Si(100)-(2×1):H with one H per dimer atom, PCl3 adsorbed, simulation cell cross-section 1.18 nm² by r2SCAN+rVV10 => shortest distance from the molecule's P to the surface's H 2.78 Å